Simulation summary

Experimentally, unstrained OSr (Fm-3m) has a refractive index of 1.87 (average index). hexagonal OSr (P6<sub>3</sub>/mmc) ((11-20) in-plane biaxial strain of -1%) was studied in GGA-PBEsol, where its reflectivity R(λ = 589 nm) equals 13.06 %, its refractive index n (λ = 589 nm) equals 2.132, its 589 nm extinction coefficient equals 0.000, its refractive index n (λ = 193 nm) equals 1.886 and its 193 nm extinction coefficient equals 0.580.
IrCoPbO6 (P-31c) was studied in GGA-PBEsol, where its average DOS within approximately ±0.4 eV of the Fermi level equals 0.675 states/eV per atom and its total energy with respect to the P312-ordered phase equals 0.318 meV per atom.
Within r2SCAN meta-GGA, rhombohedral La<sub>2</sub>MgNbO<sub>6</sub> (R-3) (remark: doubtful: a missing or small moment may come from starting with too little spin, or none) is found to have a formation enthalpy of -3.37 eV/atom.
tetragonal AgPdPtZn (I4/mmm) was studied in r2SCAN+SOC, where its formation enthalpy equals -0.34 eV/atom.
tetragonal Pb<sub>4</sub>Se<sub>3</sub>SnTe<sub>2</sub> (I4mm) ((001) in-plane biaxial strain of +1%) was studied in HSE06 hybrid DFT, where its strain component in the direction normal to (001) equals -0.269 %.
hexagonal Co<sub>3</sub>N (P6<sub>3</sub>22) (magnetic moments reversed on every other (0001) plane) was studied in LAK (remark: doubtful: it includes the strain energy of another functional's geometry), where its relative energy (reference: run with ferromagnetic initial moments) equals 8.19 meV per Co atom.
Within PET-OMAD-S (machine-learned potential), SrAg2Si2 (I4/mmm) (-1% biaxial strain in the (001) plane) is found to have a strain energy per atom of 1.296 meV per atom and an average in-plane normal stress (+ tensile, − compressive) of -1.088 GPa.
trigonal CSi<sub>10</sub>Sn<sub>5</sub> (P3m1) was studied in GFN1-xTB (tight binding), where its average volume per atom equals 23.1 Å^3/atom.
Within r2SCAN meta-GGA, orthorhombic O<sub>6</sub>Si<sub>2</sub>Sn (C222) is found to have an electron effective mass of 0.62 m₀.
monoclinic AsH<sub>4</sub>Rb (C2) was studied in GGA-PBEsol, where its formation enthalpy equals 0.02 eV/atom.
tetragonal AgCu (P4/mmm) (-2.25% [110] uniaxial strain) was studied in GGA-PBEsol, where its average DOS within approximately ±0.2 eV of the Fermi level equals 0.278 states/eV per atom, its average v<sub>F</sub> equals 10.19 10⁵ m/s, its strain energy per atom equals 1.520 meV per atom and its longitudinal stress in uniaxial tension (+) or compression (−) equals -1.560 GPa.
tetragonal NiTa<sub>4</sub> (I4/m) was studied in PBEsol+DMFT, where its maximum dynamically screened moment of a d shell in the paramagnetic state equals 0.125 μB, its maximum equal-time d-shell moment equals 1.073 μB and its quasiparticle mass enhancement equals 1.091.
rhombohedral Al<sub>4</sub>As<sub>3</sub>Sb (R3m) was studied in GGA-PBEsol, where its hole effective mass (harmonic mean over directions) equals 0.250 m₀.
YPt2B2C (I4/mmm) (-2% uniaxial strain along [001]) was studied in GGA-PBEsol, where its average DOS within approximately ±0.2 eV of the Fermi level equals 0.358 states/eV per atom, its strain energy per atom equals 4.957 meV per atom and its longitudinal stress in uniaxial tension (+) or compression (−) equals -5.969 GPa.
Within HSE06 hybrid DFT, rhombohedral Al<sub>4</sub>P<sub>4</sub>SZn (R3m) is found to have a calculated bandgap energy of 2.31 eV.
cubic AgBiBr<sub>6</sub>Rb<sub>2</sub> (Fm-3m) (+1% [111] uniaxial strain) was studied in HSE06@PBE, where its calculated bandgap energy equals 2.13 eV.
trigonal Al<sub>5</sub>CoNi<sub>4</sub> (P3m1) (at 8 GPa) was studied in r2SCAN meta-GGA, where its calculated bandgap energy equals 0.00 eV.
tetragonal LiPt<sub>2</sub>Zr (P4/mmm) (at the lattice parameters of LiNbPt<sub>2</sub>) was studied in MACE-MPA-0 (machine-learned potential), where its bulk modulus B<sub>0</sub> equals 168 GPa.
Within PET-OMAD-S (machine-learned potential), hexagonal HSSc (P-6m2) is found to have a single-crystal elastic constant C44 of 87.83 GPa, a Poisson's ratio (Hill) of 0.150, a v<sub>L</sub> (polycrystal) of 7.695 km s⁻¹, a transverse sound velocity v<sub>t</sub> of the polycrystalline aggregate of 4.938 km s⁻¹ and an elastic-constant Debye temperature T<sub>D</sub> of 705.0 K.
Zr2TiCo3Cu6 (Fmmm) was studied in r2SCAN meta-GGA, where its average volume per atom equals 12.9 Å^3/atom.
Within GGA-PBEsol, trigonal Cs<sub>2</sub>F<sub>6</sub>LiRh (P-3m1) (-2% [11-20] uniaxial strain) is found to have a calculated lowest direct band-gap energy E<sub>dir</sub> of 2.214 eV.
Within PBEsol+D3, delafossite CuInO2 (R-3m) (+3.38% shear strain between [0001] and [11-20]) (remark: doubtful: the gap is so narrow that the bands may be inverted) is found to have an electron effective mass of 0.45 m₀.
Within GGA-PBEsol, RbMgCuTe2 (I-4m2) is found to have a D<sub>calc</sub> of 4.932 g cm⁻³, an average distance from each atom to its closest neighbor of 2.941 angstrom, a unit cell dimension a of 4.358 angstrom, a lattice parameter c of 15.19 angstrom and a Cu-site bond length averaged over the 8 nearest neighbours of 2.910 angstrom.
Within MACE-MPA-0 (machine-learned potential), Sc4PdNi3 (R-3m) is found to have a lowest Γ-point phonon frequency excluding acoustic modes (imaginary reported as negative) of 80.17 cm^-1.